- Sc9Al3N2 [P-3m1], at 4 GPa: DFT (LDA) (remark: doubtful: the average over energy may be far from the value at the Fermi level itself, and can even change the other way) density of states within about 0.4 eV of the Fermi level 0.752 states/eV per atom
- Ta3NbCo8Ga4 [No. 221], spins alternating (110) planes: MS-B86bl (remark: doubtful: the cells may differ in a second way, such as a distortion that only some of them made, so their differences needn't come from the stated change) density of states within about 0.4 eV of the Fermi level 0.561 states/eV per atom
- Sc6Zn5Si [No. 65]: DFT (LDA) (remark: doubtful: the average over energy may be far from the value at the Fermi level itself, and can even change the other way) density of states within about 0.4 eV of the Fermi level 0.723 states/eV per atom
- Ag2ZnAlTe4 [No. 42]: hybrid DFT (HSE06) density of states within about 0.4 eV of the Fermi level 0.386 states/eV per atom
- ZrRuCoGa [No. 129]: DFT (r2SCAN) density of states within about 0.4 eV of the Fermi level 0.459 states/eV per atom, spin polarisation near the Fermi level -7.95 %
- SnTaPt2Se8 [No. 10]: rVV10 density of states within about 0.4 eV of the Fermi level 0.316 states/eV per atom, shear modulus (Hill average) 19.28 GPa, Young's modulus (Hill average) 49.65 GPa, Poisson's ratio (Hill average) 0.287
- Y3Fe2Co6Ni [No. 166]: DFT (PBEsol) density of states within about 0.4 eV of the Fermi level 1.282 states/eV per atom, spin polarisation near the Fermi level -43.61 %, largest spin moment on one atom 2.329 μB
- Sc3GeN2 [No. 194], at 6 GPa: MS0 density of states within about 0.4 eV of the Fermi level 0.188 states/eV per atom
- Hf2NbSnS8 [No. 10], +2% uniaxial strain along [001], other dimensions held: HSE06+D3(BJ) density of states within about 0.4 eV of the Fermi level 0.182 states/eV per atom, energy relative to the unstrained cell 3.738 meV/atom, uniaxial stress, positive in tension 2.818 GPa
- La2IrO5 [No. 87], -0.8% biaxial strain in the (100) plane: DFT (PBEsol) density of states within about 0.4 eV of the Fermi level 0.563 states/eV per atom, energy relative to the unstrained cell 1.476 meV/atom, mean in-plane stress, positive in tension -1.998 GPa
- GdFeO3-type monostrontium ruthenate, +2.25% shear strain between [100] and [010]: TM density of states within about 0.4 eV of the Fermi level 0.859 states/eV per atom
- La6Cu2ZnAg3 [No. 107], on the lattice of Y6Cu2ZnAg3: DFT (r2SCAN) density of states within about 0.4 eV of the Fermi level 0.900 states/eV per atom